compound & space group & case & functional & remark & result \\
\hline
fluorinated monoclinic HfO2(-111), with 18.3 F per nm² & - & Cl atom (bonded to Hf, and to Hf of the surface) of intact adsorbed HfCl4, coverage 0.76 per nm² & r2SCAN ΔSCF on r2SCAN+rVV10 geometries & not checked against measurements; the surface is metastable, as it has a lower form; partly dissociated, with a bond stretched by over 18%; a bond of the surface opens & Cl 2p3/2 binding energy shift relative to Cl bonded to Hf in gas-phase HfCl$_{4}$ -0.68 eV; Cl 2p3/2 CLS in the initial-state approximation, relative to Cl bonded to Hf in isolated HfCl$_{4}$ molecules 0.49 eV; Cl 2p3/2 core-level shift minus its initial-state part, relative to Cl bonded to Hf in gas-phase HfCl$_{4}$ -1.17 eV \\
amorphous InGaZnO4 of low density (5.53 g/cm³) & - & Zn atom (with a share of the trapped electrons; neighbours O at 1.94, 1.99 and 1.99 Å; nearest metal Ga at 2.55 Å; 1.75 Å from the defect) at an O vacancy (charge 0; the missing O was bonded to 1 In, 1 Ga and 2 Zn; nearest metals Ga at 1.6 Å, Zn at 1.8 Å, In at 2.2 Å, Zn at 2.6 Å and Ga at 3.5 Å) & LAK on r2SCAN geometries & such values missed their lab check; a learned potential made the glass & electric quadrupole interaction constant C_Q(⁶⁷Zn) 7.9 MHz; EFG tensor asymmetry 0.77 \\
wurtzite-type AlN(0001) capacitor with N-terminated NbN(111) electrodes at zero bias & - & film thickness 8 cation planes, misfit strain taken up by rock-salt NbN, sharp interfaces, no domain walls, P directed away from the interface at plane 1 & r2SCAN+rVV10 & not checked against measurements; an electrode reconstructed & out-of-plane polar off-centering of cations relative to anions in cation plane 7 0.57 Å; out-of-plane polar off-centering of cations relative to anions in cation plane 8 0.56 Å \\
the aqueous cleavage of the Ge-N bond of Ge(OH)3-NHGe(OH)3 (a cluster model of the oxidised surface of a nitride of Ge) by HF & - & 3 further explicit waters, etchant at 1 mol/L, associative path & r2SCAN-D4/SMD//B3LYP-D4 & this method missed its lab check & Gibbs free energy of the reactant complex relative to the separated reactants at 25 °C 2.9 kJ/mol; ΔG‡(TS1) vs. separated reactants (Ge–F formation + H transfer, 25 °C) 14.2 kJ/mol; Gibbs free energy of the first intermediate (adduct) relative to the separated reactants at 25 °C 4.1 kJ/mol; relative free energy of the second transition structure (H transfer) at 25 °C, with the sum of the isolated reactants set to zero 5.5 kJ/mol; Gibbs free energy change from the separated reactants to the second intermediate, an adduct, at 25 °C -30.5 kJ/mol; G(TS3, Ge-N breaking) − ΣG(isolated reactants) at 25 °C -8.8 kJ/mol \\
C + Fe system (two neutral atoms in free space) & - & lowest state found, referenced to the free atoms & scalar-relativistic Hartree-Fock & not checked against measurements & potential energy of interaction with the atoms 0.35 Å apart 901.5 eV; potential energy of interaction with the atoms 0.4 Å apart 646.6 eV; potential energy of interaction with the atoms 0.45 Å apart 472.2 eV; potential energy of interaction with the atoms 0.5 Å apart 345.4 eV; potential energy of interaction with the atoms 0.6 Å apart 185.4 eV; potential energy of interaction with the atoms 0.7 Å apart 100.6 eV \\
ligand exchange in water ([Ni(NO$_{3}$)(H$_{2}$O)$_{5}$]⁺ + NO$_{3}$⁻ ⇄ [Ni(NO$_{3}$)$_{2}$(H$_{2}$O)$_{4}$] + H$_{2}$O) & - & ligand, in any protonation state: nitrate & ωB97M-V/SMD//B3LYP-D4 with no outer waters & this method missed its lab check; the method's mean absolute error on like measurements is 8.1 log units & log K for binding at 25 °C 0.1; standard free energy of reaction (ΔG°_r, 25 °C) -0.4 kJ/mol \\
SiBr$_{2}$I(ads) → SiBrI(ads) + Br(ads) on Si-terminated C54-phase TiSi$_{2}$(111) & - & - & harmonic transition-state theory on r2SCAN+rVV10//rev-vdW-DF2 & the same calculation in rev-vdW-DF2 missed its lab check on barriers & lg(k$_{fwd}$/s⁻¹) at 200 °C 10.7; lg(k$_{fwd}$/s⁻¹) at 300 °C 11.0; lg(k$_{fwd}$/s⁻¹) at 400 °C 11.2; log10 of the reverse rate constant in s⁻¹ at 300 °C, per site at unit coverages 10.2 \\
2×1 reconstruction of Si(100) saturated with one H per dimer atom, compared against amorphous SiO$_{2}$ carrying 4.1 OH per nm² & - & initial uptake of (cyclopentadienyl)tris(dimethylamido)hafnium with no inhibitor, precursor partial pressure 10 Pa & transition-state theory on rev-vdW-DF2//r2SCAN+rVV10 (no better than guessing on published processes) & this method missed its lab check on sticking probabilities; first steps on ideal surfaces, not a film's selectivity; one patch of a glass that a learned potential made; the slab has a lower form; this approach missed its lab check on selectivity & log10 uptake rate ratio (H-terminated Si/SiO$_{2}$) at 150 °C -6.6; log10 uptake rate ratio (H-terminated Si/SiO$_{2}$) at 250 °C -6.6; log10 uptake rate ratio (H-terminated Si/SiO$_{2}$) at 350 °C -6.5 \\
NH$_{2}$ adlayer on the Si-terminated NbSi$_{2}$(10-12) surface & - & 1.53 nm² of surface per periodic cell & rev-vdW-DF2 & the surface itself rearranges; may be far too high, as forms that rebuild the surface were set aside & work function at an adsorbate density of 15.6 nm⁻² 2.42 eV; average net Bader charge on each adsorbate at 15.6 nm^-2 -0.78 e \\
HfO$_{2}$ in the antipolar Pbca structure with a cation-site Ce doping level of 6.25% & - & lattice-matched to the polar phase's (111) plane under 0% biaxial strain, own minimum-energy orientation, cation disorder from a single Hf$_{30}$Ce$_{2}$O$_{64}$ SQS & HSE06 on r2SCAN+rVV10 geometries & not checked against measurements & highest occupied state relative to that of the polar Pca2_1 film (anion alignment) -0.11 eV; CBM relative to the polar Pca21 film's CBM, anion-aligned 0.02 eV \\
wurtzite AlN with Sr on 12.5% of the cation sites and Sn on 12.5% of the cation sites & - & stress-free, one quasi-random Al36Sr6Sn6N48 cell & DFT (r2SCAN) & the same calculation in HSE06 missed its lab check & computed energy band gap (counting any defect levels) 1.13 eV \\
non-crystalline Ga$_{2}$O$_{3}$ & - & O atom (of a hydroxyl; neighbours Ga at 1.93 Å (which has 5 O), Ga at 1.96 Å (5 O); H at 0.981 Å; 0.98 Å from the defect) at interstitial H (charge -1; as a hydroxyl; nearest metals Ga at 2.4 Å, Ga at 2.5 Å, Ga at 2.5 Å, Ga at 2.6 Å and Ga at 2.7 Å) & LAK ΔSCF on r2SCAN geometries & a learned potential made the glass; metals trap two of the electrons, and in HSE06 such forms are almost never as stable as charge +1; includes a lasting rearrangement of the glass; without the cell's charged background, about 0.2 eV higher per unit of positive charge & XPS chemical shift ΔE$_{b}$ of the O 1s level relative to its mean in the defect-free film 0.31 eV \\
bixbyite In2O3 & Ia-3 & Cr on In's site, in its lowest form at each charge & hybrid DFT (HSE06) & the supercell may bias an open shell's anisotropy; not checked against measurements & P$_{min}$ (q = +2, E$_{F}$ at VBM), lowest principal value of the elastic dipole tensor P$_{ij}$ (P > 0 for expansion) -8.3 eV; second-largest principal value of the elastic dipole tensor P$_{ij}$ at q = +2 with the Fermi level at the valence band edge (positive sign for expansion) -7.7 eV; largest principal value of the elastic dipole tensor in charge state +2 with the Fermi level at the VBM (positive for lattice expansion) -5.4 eV \\
gas-phase reaction [Lu(NH2)3]2 → 2 Lu(NH2)3 & - & - & a collision-limit estimate on ωB97M-V//PBE0-D3(BJ) & not checked against measurements & upper-bound log10 k(p→∞) at 200 °C, with k in s⁻¹ -11.2; upper-bound log10 k(p→∞) at 300 °C, with k in s⁻¹ -5.7; upper-bound log10 k(p→∞) at 400 °C, with k in s⁻¹ -1.8 \\
surface-bound BBB on silicon-terminated tetragonal WSi$_{2}$(112) & - & - & rev-vdW-DF2 & this method missed its lab check & energy of formation from BH$_{3}$(g) and H$_{2}$(g) -1.98 eV \\
gas-phase reaction CuCl(SMe2) → CuCl + Me2S & - & - & a collision-limit estimate on r2SCAN-D4//PBE0-D3(BJ) & not checked against measurements & upper-bound log10 k(p→∞) at 200 °C, with k in s⁻¹ -4.6; upper-bound log10 k(p→∞) at 300 °C, with k in s⁻¹ -0.8; upper-bound log10 k(p→∞) at 400 °C, with k in s⁻¹ 1.9 \\